First-principles data

According to r2SCAN+rVV10, the reaction O-H* + Ta(OEt)5 → O-Ta(OEt)4* + EtOH (first ligand exchange) on α-cristobalite SiO$_{2}$(101) with a single-silanol density of 4.9 nm⁻² (lateral cell size 1.63 nm²) (remark: charges from the smooth valence density) has a net Bader charge of the reacting Ta at the TS of 2.94 e.